{"compound": "francium osmium fluoride (FrOsF6)", "space_group": "R-3m", "system": "+2% (10-10) biaxial strain, out-of-plane dimension fixed", "method": "r2SCANh", "maximum site-projected spin moment [μ_B]": 1.710, "strain energy [meV/atom]": 1.558, "⟨σ_∥⟩ (tension positive) [GPa]": 0.584}
{"compound": "strontium manganese phosphide (SrMn2P2)", "space_group": "P-3m1", "method": "HSE06", "remark": "doubtful: it relaxed to a cell whose proportions differ from the given one's by over 8%", "maximum site-projected spin moment [μ_B]": 4.537}
{"compound": "MoCs2OF5", "space_group": "I4mm", "method": "LDA+U+SOC", "maximum site-projected spin moment [μ_B]": 0.887, "maximum absolute local orbital moment [μ_B]": 0.069}
{"compound": "manganese tin fluoride (MnSnF6)", "space_group": "P-1", "system": "lattice fixed to that of CuSnF6", "method": "N12-SX", "maximum site-projected spin moment [μ_B]": 4.604}
{"compound": "manganese mercury sulfide (MnHgS2)", "space_group": "P3m1", "method": "HSE06", "maximum site-projected spin moment [μ_B]": 4.544}
{"compound": "caesium hexafluoroosmate(V)", "space_group": "R-3m", "method": "HSE06", "maximum site-projected spin moment [μ_B]": 1.728}
{"compound": "indium titanium aluminum antimonide (InTiAl2Sb4)", "space_group": "I-4", "method": "r2SCAN+SOC", "maximum site-projected spin moment [μ_B]": 0.921, "maximum absolute local orbital moment [μ_B]": 0.020}
{"compound": "ilmenite-type sodium manganese trichloride", "method": "PBEsol+U+SOC", "maximum site-projected spin moment [μ_B]": 4.647, "maximum absolute local orbital moment [μ_B]": 0.002}